Simulation summary

We ran PBEsol on a Sn dopant on an In site (9-fold site) in La5In3O [Fmmm, no. 69] (1 out of 12) and found that its density of states N(E) averaged over approximately EF ± 0.4 eV is 1.026 states/eV per atom.
When TiNb3C2N2 [I4/mmm, no. 139] is calculated with r2SCAN+SOC, the density of states N(E) averaged over approximately EF ± 0.4 eV is 0.406 states/eV per atom.